orthorhombic PbBiO2I (Imma, orthorhombic)
functional: DFT-HSE06
calculated lowest direct bandgap: 2.64 eV
D_calc: 5.70 g/cc

hexagonal KZnSn (P63/mmc, hexagonal)
functional: r2SCAN+rVV10
net spin moment: 0.19 Bohr magnetons per atom

monoclinic Sb2S3 (P21/m, monoclinic)
functional: DFT-HSE06
calculated lowest direct bandgap: 1.59 eV
lab value: Sb2S3 (Pnma): smallest direct gap 1.72 eV (single crystal, optical absorption)

tetragonal Sr3Nb2O7 (I4/mmm, tetragonal)
functional: r2SCAN+rVV10
heat of formation: -3.13 eV atom⁻¹